First-principles data

H-covered Si(001)-2×1, reaction SiCl2(g) + H* → SiHCl2* (insertion in a surface bond) at a surface Si atom, 2.36 nm² cell by r²SCAN+rVV10 -> zero-point vibrational contribution to the activation energy out of the adsorbed precursor state -0.02 eV, zero-point energy correction to the transition-state energy relative to the separated reactants -0.01 eV, zero-point energy correction to the adsorption energy before reaction 0.02 eV, zero-point vibrational energy (ZPVE) correction to the reaction energy of the product relative to the separated reactants 0.07 eV